Calculated properties

Crystal, Symmetry, Method, K0 [GPa]
tetragonal CaSc₂Rh₃, "P4/mmm, #123", DFT (PBEsol), 116